Calculated properties

With rev-vdW-DF2, we obtain for BH2 on the (321) surface of molybdenum precovered with 3.6 N(CH3)2 species per nm² (A = 1.11 nm²) (remark: the layer rearranges into a higher form than its reference, and a lower one may exist) a smallest bond length between B of the adsorbate and Mo of the surface of 2.27 Å, a smallest bond length between H of the adsorbate and Mo of the surface of 1.93 Å and a length of the longest B-H bond within the adsorbed species of 1.31 Å.